Simulation summary

When Ag2Au8Zn [C2/m, No. 12] is calculated with r²SCAN, the wavelength of the dip in R(λ) is 420 nm and the R_min at the reflectivity dip is 39 %.